Computed values

With rev-vdW-DF2, we obtain for outward diffusion of H at the Si-terminated hexagonal MoSi2(10-11) surface (the most weakly bound atom of an adsorbed layer of 9.8 H atoms/nm² (7 per cell), with the others left on the surface, from its most stable site 2.15 to 4.3 Å deep to that up to 2.15 Å deep) (remark: not checked against measurements) an effective barrier for the overall process, ZPE not included of 0.38 eV, a ZPE correction to the activation energy of -0.02 eV and a kinetic prefactor (300 °C) of 9.9e+12 s⁻¹.
With ωB97M-V//r2SCAN+rVV10, we obtain for the ligand transfer F* + AlCl(CH3)2 → Cl* + AlF(CH3)2, which hands Cl to a top Ga atom (originally bonded to 3 F and 2 O) on fluorinated β-Ga2O3(010) with 11.6×10¹⁴ F/cm² (cell area 1.37 nm²) (remark: r2SCAN+rVV10 missed its lab check on barriers; a higher saddle may lie on the way; a lower path may exist; a more strongly bound state lies off this path; the ligand ends on another atom; the surface is metastable, as it has a lower form) an E_a,overall (largest rise from any state to a later one, incl. desorption) of 1.73 eV.